r²SCAN+rVV10 predicts that HfO₂, polar orthorhombic Pca21 structure, O sublattice 3.12% vacant with no charge compensation (lattice-matched to the (111) plane of the polar phase at 0% biaxial strain, in its own lowest-energy orientation, Hf₃₂O₆₂ supercell) has a mean atomic charge of Hf from Bader analysis of 2.65 e and a mean atomic charge of O from Bader analysis of -1.37 e.